Computed values

DFT-HSE06 run on CeSrN2 (#166) finished: E_form = -1.37 eV/atom
DFT-PBEsol run on AlB2-type ZrB2 (P6/mmm) finished: E_form = -1.08 eV/atom; vs measured: formation enthalpy -76 kcal/mol